{"compound": "orthorhombic Sc3Fe2RuSi3", "space_group": "No. 38", "method": "PBEsol", "atomic volume [Å3/atom]": 14.4}
{"compound": "monoclinic PdNi2AuIn6", "space_group": "No. 6", "method": "PBEsol", "atomic volume [Å3/atom]": 19.0}
{"compound": "Y2Ni3B6", "space_group": "Cmmm", "method": "SevenNet-l3i5 (machine-learned potential)", "atomic volume [Å3/atom]": 10.6}
{"compound": "rhombohedral La7YGe3Se5", "space_group": "No. 160", "method": "PET-OMat-S (machine-learned potential)", "atomic volume [Å3/atom]": 29.0}
{"compound": "monoclinic Cu4Ag4Al", "space_group": "No. 8", "method": "PBEsol", "atomic volume [Å3/atom]": 14.1}
{"compound": "orthorhombic MgLa2", "space_group": "No. 69", "method": "TM", "atomic volume [Å3/atom]": 32.3}
{"compound": "orthorhombic ordered Mg0.25Zn0.25Cd0.5O", "space_group": "No. 47", "method": "SevenNet-0 (machine-learned potential)", "atomic volume [Å3/atom]": 12.1}
{"compound": "V5Ru2", "space_group": "C2/m", "method": "PET-MAD-S 1.6 (machine-learned potential)", "atomic volume [Å3/atom]": 13.2}